DFT results

Crystal	Space group	Case	Method	Remark	ΔEf [eV]
Pt2SSe2Te	Pm	neutral Se vacancy (site 4 of 4), 24-atom cell, from the pure elements	r2SCAN	doubtful: it includes the strain energy of another functional's geometry	2.0
Au5Cu	P-62m	neutral Cu vacancy, 36-atom cell, Cu-rich	N12	doubtful: it includes the strain energy of another functional's geometry	0.8
NbSe3TeW	P3m1	neutral Te-site vacancy (V_Te) (site 2 of 2), 48-atom supercell, elemental reference states	r2SCAN+rVV10	-	2.3
GeMo3Nb3Sn	R3	neutral Ge on the Sn site (Ge_Sn), 32-atom supercell, elemental reference states	HSE06	doubtful: it includes the strain energy of another functional's geometry	-0.7
Cr4Mo	I4/m	neutral Mo-site vacancy (V_Mo), 25-atom host supercell, Mo-rich regime	HSE06	doubtful: it includes the strain energy of another functional's geometry	4.0
In2AlP3	C2221	neutral In-on-Al antisite, 24-atom cell, from the pure elements	LDA	doubtful: it includes the strain energy of another functional's geometry	0.7
Cd6SSe2Te3	P-4m2	neutral Cd-site vacancy (V_Cd) (site 1 of 3), 24-atom supercell, elemental reference states	LDA	doubtful: it includes the strain energy of another functional's geometry	2.5
AgGa4La2Zn3	P-4m2	neutral Zn-site vacancy (V_Zn) (5-fold site), 30-atom supercell, elemental reference states	r2SCAN	doubtful	1.4
As2Te2TiZr	Imm2	neutral Te on the Ti site (Te_Ti), 30-atom supercell, elemental reference states	r2SCAN+SOC	doubtful: it includes the strain energy of another functional's geometry	4.8
S4TaZr	P2/m	neutral Ta self-interstitial (Ta_i), 24-atom supercell, elemental reference states	rVV10	-	0.0
Pd5Pt	C2/m	neutral N in an interstitial position (N_i), 36-atom host supercell, Pt-rich regime	r2SCAN+SOC	doubtful: it includes the strain energy of another functional's geometry	1.5
NbIrCo4	F-43m	neutral N interstitial, 24-atom cell, from the pure elements	PBEsol	-	0.9